Simulation summary

HSE06 hybrid DFT predicts that CoSc6O12 in R-3, no. 148 (remark: doubtful: the run may have ended in a false, metastable or unconverged electronic or spin state) has a calculated electronic band gap of 0.00 eV.